Calculated properties

| formula | space group | functional | remark | result |
|---|---|---|---|---|
| In2Y | Imma, no. 74 | r²SCAN | - | first-neighbor distance r(In–In) 2.86 Å; shortest Y–In bond length 3.28 Å |
| MnSb2Zr | P-3m1, no. 164 | r²SCAN | - | EFG tensor eigenvalue Vzz for Zr -5.64 ×10²¹ V/m²; quadrupole asymmetry parameter for zirconium 0.00; Zr quadrupolar coupling magnitude 24.0 MHz; Zr NQR frequency ν_NQR (highest line) 7.20 MHz; EFG tensor eigenvalue Vzz for Mn -2.89 ×10²¹ V/m²; quadrupole asymmetry parameter for manganese 0.00 |
| Cu2HfS2Se | C2/m, no. 12 | r2SCAN shifted to the HSE06 gap | - | theoretical absorption onset relative to the band gap 0.65 eV; direct absorption onset at α = 10 μm⁻¹ 2.49 eV; α at 589 nm (direct transitions only) 4.5 per μm; maximum theoretical PV efficiency for a 0.5-micrometer-thick absorber (direct absorption only) 17.4 % |
| CrO9Sr3Ti2 | C2/m, no. 12 | r2SCAN+U | - | mean Sr Bader volume 15.3 Å^3; mean Cr Bader volume 6.6 Å^3; mean Ti Bader volume 6.6 Å^3; mean O Bader volume 12.2 Å^3 |
| MoNiIr | Imm2 | r²SCAN | - | shortest Mo–Ir bond length 2.63 Å; shortest Ni–Ir bond length 2.65 Å |
| Cu2O5Pt | C2/c, no. 15 | r²SCAN | - | bulk modulus 182 GPa |
| CsScUSe5 | Cmcm | r2SCAN+rVV10 | - | volume 28.7 A^3/atom |
| Bi2Ce4Fe | I4/mmm, no. 139 | r2SCAN+rVV10 | - | unscreened plasma energy of the conduction electrons 2.28 eV; smallest principal value of unscreened ħω_p 1.53 eV; first (lowest) plasmon energy 11.18 eV; absorptance averaged over the solar spectrum in the opaque limit 55 %; visible light transmission (VLT) through a 10 nm film 25 %; spectral extent of optical hyperbolicity 0.00 eV |
| CoPd | Cmmm | r²SCAN | - | first-neighbor distance r(Co–Co) 2.27 Å; shortest Co–Pd bond length 2.61 Å |
| Cu[B(OH)4]Cl | P4/n | r2SCAN+U | - | E_f -1.40 eV/atom |
| C2NdNi | Amm2, no. 38 | r²SCAN | - | product of resistivity and electron mean free path along the least favourable axis 36.2 ×10⁻¹⁶ Ω m² |
| BaMg6Au3 | P21/m | r²SCAN | - | EFG tensor eigenvalue Vzz for Ba -6.95 ×10²¹ V/m²; quadrupole asymmetry parameter for barium 0.23; Ba quadrupolar coupling magnitude 39.6 MHz; Ba NQR frequency ν_NQR (highest line) 20.0 MHz |
| CsP2S7V | C2, no. 5 | r²SCAN | - | bulk modulus 17 GPa |
| CsMgSe3Y | Cmcm, no. 63 | r2SCAN+rVV10 shifted to the HSE06 gap | - | refractive index in the long-wavelength limit 2.18; ε∞ 4.77; index of refraction n for 589 nm light 2.30; optical birefringence (λ → ∞) 0.086; birefringence at a wavelength of 589 nm 0.116; Abbe no. 14 |
| CaPtZn2 | Pnma, no. 62 | r²SCAN | - | ωp 3.68 eV; square root of the mean-square Fermi velocity 4.77 ×10⁵ m/s; λ × ρ0 18.8 ×10⁻¹⁶ Ω m²; minimum plasma frequency 3.00 eV; highest plasma frequency ωp in any direction 4.52 eV; ρ × λ (best axis) 13.1 ×10⁻¹⁶ Ω m² |
| CsMnSe3Sm | Cmcm, no. 63 | r2SCAN+rVV10 | - | net magnetic moment excluding 4f moments 0.00 μB per formula unit |
| CaCuLuSSe2 | Cmcm, no. 63 | r2SCAN shifted to the HSE06 gap | - | theoretical absorption onset relative to the band gap 0.82 eV; direct absorption onset at α = 10 μm⁻¹ 3.63 eV; α at 589 nm (direct transitions only) 0.00 per μm; maximum theoretical PV efficiency for a 0.5-micrometer-thick absorber (direct absorption only) 7.6 % |
| Li4O6SbY | C2, no. 5 | r²SCAN | - | energy above the ground-state hull 45 meV/atom; cohesive energy (E_coh) 4.87 eV/atom; mass per unit volume 4.33 g/cm3; formation energy with SOC -2.366 eV/atom |
| C13H11NO3S | P-1, no. 2 | r2SCAN+rVV10 | - | me* (3° from a*) 3.3 m_e; electron effective mass along an axis tilted 4 degrees from [011] 6.4 m_e; electron effective mass along an axis tilted 3 degrees from [01−1] 31 m_e |
| GaIn3Mg | P-1, no. 2 | r²SCAN | - | real part of the relative permittivity at 633 nm -37; ε2 at 633 nm 24 |
| Se8Ta3W | Cm, no. 8 | HSE06 | - | highest Ta on-site moment magnitude within atom-centered spheres 0.27 Bohr magnetons |
| Pt7Sc3Si4 | C2/m, no. 12 | r²SCAN | - | reflectivity for light of wavelength 450 nm 48 %; reflectivity for light of wavelength 550 nm 49 %; reflectivity for light of wavelength 633 nm 48 %; reflectivity for light of wavelength 650 nm 48 % |
| GaPtSc4Zn2 | R-3m, no. 166 | r²SCAN | metallic, and in good metals electrons carry most of the heat | Pugh's ratio B/G 1.91; longitudinal sound velocity 5.04 km s⁻¹; vt 2.80 km s⁻¹; average sound velocity 3.12 km s⁻¹; Debye temperature 353 K; minimum lattice thermal conductivity κ_min 0.86 W/(m K) |
| In2Ti3V | P-3m1, no. 164 | r²SCAN | - | volume magnetization μ0M 0.087 T; electron spin polarisation at εF -45 % |